[HSE06] rhombohedral In2B25P27 in #160, far pair: minimum distance between the two indium atoms = 5.675 Å
[r²SCAN] tetragonal Mg5InY8Ga2 in #107, far pair: minimum distance between the two indium atoms = 6.470 Å
[r²SCAN] Mg7InCu2Ga2 in I212121, far pair: minimum distance between the two indium atoms = 5.200 Å
[r²SCAN] Mn4InCo7Si4 in Amm2, middle pair: minimum distance between the two indium atoms = 3.988 Å